DFT results

compound, space group, case, functional, remark, result
VZrHfN₃, "P3m1, trigonal", "(112̄0)-oriented surface, film thickness 9.5 Å", BLYP, doubtful, density of states within about 0.2 eV of the Fermi level 0.459 states/eV per atom
SnVSe₄, "P2/m, monoclinic", -, r2SCAN+D3(BJ), -, density of states within about 0.2 eV of the Fermi level 0.532 states/eV per atom; spin polarisation near the Fermi level 62.26 %; largest spin moment on one atom 1.468 μB